When monoclinic Sn2In4Ba3 [#12] is calculated with r2SCAN meta-GGA, the 5p orbital population per Ba atom (occupied states) is 6.0, the barium 5p band centre (filled states only, Fermi level at zero) is -14.03 eV, the 5s orbital population per In atom (occupied states) is 1.2, the indium 5s band centre (filled states only, Fermi level at zero) is -5.70 eV, the 5p orbital population per In atom (occupied states) is 2.5 and the indium 5p band centre (filled states only, Fermi level at zero) is -2.25 eV.
When tetragonal MnCoMg14O16 [#123] is calculated with r²SCAN+U, the magnitude of the Mn quadrupole coupling constant is 14.8 MHz and the highest pure quadrupole resonance frequency of manganese is 4.45 MHz.
When monoclinic Pu2TlK3Se6 [#12] is calculated with r²SCAN+rVV10, the distance between the nearest plutonium and selenium atoms is 2.84 Å, the distance between the nearest potassium and selenium atoms is 3.14 Å and the distance between the nearest thallium and selenium atoms is 3.16 Å.
When BaIrGe [P213] is calculated with r2SCAN meta-GGA, the mean Bader charge on barium atoms is 1.27 e, the mean Bader charge on iridium atoms is -1.25 e and the mean Bader charge on germanium atoms is -0.02 e.
When monoclinic Pd6ScSb2 [#12] is calculated with r2SCAN meta-GGA, the G is 28.8 GPa, the elastic modulus (E) is 80.8 GPa, the negative ratio of transverse to axial strain is 0.40, the D_calc is 10.2 g/cm³, the K is 138 GPa and the A^U is 1.3.
When the 237Np Mössbauer spectrum of monoclinic NpScBa2S6 [#14] is calculated with r²SCAN+rVV10, the Np isomer shift relative to NpAl2 is -22 mm/s.
When Cu3Zn3Ga [Cmmm] is calculated with r2SCAN meta-GGA, the real permittivity ε′ at 633 nm is -12 and the Im(ε) at 633 nm is 7.3.
When cubic Cu3Ag4RbF12 [#204] is calculated with r²SCAN+U, the bare plasma frequency ωpl is 1.19 eV, the √⟨v_F²⟩ is 1.62 ×10⁵ m/s, the product of electrical resistivity ρ and carrier mean free path λ is 58.0 ×10⁻¹⁶ Ω m² and the spin polarisation of the current is -100 %.
We ran r²SCAN+rVV10 on rhombohedral Ir3CoLa8 [#166] and found that its total ms (with SOC) is 1.17 μB per formula unit.
We ran r2SCAN meta-GGA on trigonal V2ScBiO8 [#164] and found that its magnitude of the Sc quadrupole coupling constant is 17.7 MHz, its highest pure quadrupole resonance frequency of scandium is 3.79 MHz, its zz component of the V electric-field-gradient tensor in its principal axis system is 1.20 ×10²¹ V/m², its asymmetry parameter η of the V EFG tensor is 0.00, its magnitude of the V quadrupole coupling constant is 1.51 MHz and its highest pure quadrupole resonance frequency of vanadium is 0.323 MHz.
When trigonal TiRbIO6 [#149] is calculated with r2SCAN meta-GGA, the theoretical E_gap is 2.56 eV.
When monoclinic NdPO4 [#14] is calculated with r2SCAN meta-GGA, the 5d orbital population per Nd atom (occupied states) is 1.1, the band center ε_5d − E_VBM of occupied Nd states is -3.23 eV, the 3p orbital population per P atom (occupied states) is 1.0, the band center ε_3p − E_VBM of occupied P states is -4.90 eV, the 2p orbital population per O atom (occupied states) is 5.0 and the band center ε_2p − E_VBM of occupied O states is -2.54 eV.
When 3R-Ta2CS2 [R-3m] is calculated with r²SCAN+rVV10, the unscreened intraband plasma energy is 4.21 eV, the minimum unscreened ħω_p over polarizations is 1.54 eV, the lowest-energy plasmon is 1.89 eV, the width of the transparency window above the plasmon is 0.00 eV, the opaque-surface solar absorptance α_sol is 51 % and the luminous transmittance T_lum for a 10 nm thin film is 59 %.
We ran r2SCAN meta-GGA on YSc2Pd4In [R-3m] and found that its C11 is 166 GPa, its C12 is 96.2 GPa, its C13 is 87.9 GPa, its C33 is 158 GPa, its C44 is 30.1 GPa and its C14 is -7.4 GPa.
We ran r2SCAN meta-GGA on Sr2Pd6Sb3 [P-62m] and found that its volume is 22.0 Å³/atom.
When monoclinic BiLa2K3Te6 [#12] is calculated with r²SCAN+rVV10, the ΔE_hull is 8 meV atom⁻¹, the cohesion energy is 3.80 eV per atom, the D_calc is 5.02 g/cm³ and the ΔEf with SOC is -1.372 eV per atom.
We ran r²SCAN+rVV10 on monoclinic MgCsPS4 [#11] and found that its zz component of the Cs electric-field-gradient tensor in its principal axis system is 6.49 ×10²¹ V/m², its asymmetry parameter η of the Cs EFG tensor is 0.28, its magnitude of the Cs quadrupole coupling constant is 0.538 MHz, its highest pure quadrupole resonance frequency of cesium is 0.114 MHz, its zz component of the Mg electric-field-gradient tensor in its principal axis system is -1.23 ×10²¹ V/m² and its asymmetry parameter η of the Mg EFG tensor is 0.44.
We ran r2SCAN meta-GGA on monoclinic KPdS2O8 [#12] and found that its zz component of the K electric-field-gradient tensor in its principal axis system is -2.16 ×10²¹ V/m², its asymmetry parameter η of the K EFG tensor is 0.04, its magnitude of the K quadrupole coupling constant is 3.15 MHz, its highest pure quadrupole resonance frequency of potassium is 1.58 MHz, its zz component of the S electric-field-gradient tensor in its principal axis system is -3.15 ×10²¹ V/m² and its asymmetry parameter η of the S EFG tensor is 0.45.
When monoclinic GaCoSc4 [#15] is calculated with r2SCAN meta-GGA, the mean Bader charge on scandium atoms is 1.23 e, the mean Bader charge on cobalt atoms is -2.44 e and the mean Bader charge on gallium atoms is -2.48 e.
When cubic Zn11Ni2 [#217] is calculated with r2SCAN meta-GGA, the 3d orbital population per Ni atom (occupied states) is 9.1, the nickel 3d band centre (filled states only, Fermi level at zero) is -2.29 eV, the 3d orbital population per Zn atom (occupied states) is 10 and the zinc 3d band centre (filled states only, Fermi level at zero) is -8.15 eV.
When BaMnSnF6 [P3] is calculated with r²SCAN+U, the hole eff. mass (ab plane) is 29 m_0 and the effective mass of holes in the c direction is 30 m_0.
We ran r²SCAN shifted to the HSE06 gap on Ac(NO3)2Br [C2/c] and found that its direct absorption onset at α = 1 μm⁻¹ is 4.40 eV, its theoretical absorption onset energy minus bandgap is 0.04 eV, its direct absorption onset at α = 10 μm⁻¹ is 4.60 eV, its direct-transition absorption coefficient α(589 nm) is 0.00 per μm and its theoretical maximum power conversion efficiency of a 0.5 μm thick solar cell from direct absorption is 0.0 %.
We ran r2SCAN meta-GGA on orthorhombic In2Pd3Y [#62] and found that its volume is 19.1 Å³/atom.
We ran r2SCAN meta-GGA on tetragonal Au2PtY [#119] and found that its volume is 18.7 Å³/atom.
We ran r2SCAN meta-GGA on rhombohedral AlZnCuSr [#160] and found that its magnitude of the Cu quadrupole coupling constant is 21.8 MHz, its highest pure quadrupole resonance frequency of copper is 10.9 MHz, its zz component of the Zn electric-field-gradient tensor in its principal axis system is 7.38 ×10²¹ V/m², its asymmetry parameter η of the Zn EFG tensor is 0.00, its magnitude of the Zn quadrupole coupling constant is 21.8 MHz and its highest pure quadrupole resonance frequency of zinc is 6.53 MHz.
When tetragonal MnCu2O4 [#141] is calculated with r²SCAN+U, the distance between the nearest copper and oxygen atoms is 1.85 Å and the distance between the nearest manganese and oxygen atoms is 1.97 Å.
We ran r2SCAN meta-GGA on Mg3Pd4Sn [I4/mmm] and found that its distance between the nearest magnesium and palladium atoms is 2.76 Å and its distance between the nearest palladium and tin atoms is 2.76 Å.
We ran r2SCAN meta-GGA on NbCo2B2 [P21/m] and found that its mean imaginary part of the interband dielectric function from 800 to 2500 nm is 39.
When monoclinic InBeRbCl4 [#11] is calculated with r²SCAN+rVV10, the ΔE_hull is 8 meV atom⁻¹, the cohesion energy is 3.52 eV per atom and the D_calc is 3.10 g/cm³.
When triclinic C8H16Ba2O14 [#2] is calculated with r²SCAN+rVV10, the C24 is -7.9 GPa, the C25 is 1.1 GPa, the C26 is -2.2 GPa, the C34 is 5.7 GPa, the C35 is -1.2 GPa and the C36 is 0.8 GPa.
When tetragonal Sn3AgPt4Ba2 [#115] is calculated with r2SCAN meta-GGA, the Ba 5d partial density of states at the Fermi level per eV per Ba atom is 0.48, the Pt 5d partial density of states at the Fermi level per eV per Pt atom is 0.30, the Ag 4d partial density of states at the Fermi level per eV per Ag atom is 0.063, the Sn 5s partial density of states at the Fermi level per eV per Sn atom is 0.055 and the Sn 5p partial density of states at the Fermi level per eV per Sn atom is 0.62.
We ran r2SCAN meta-GGA on hexagonal CoScGe [#189] and found that its bulk resistivity times mean free path along the axis where the product is largest is 110 ×10⁻¹⁶ Ω m² and its spin polarisation of the current is 7 %.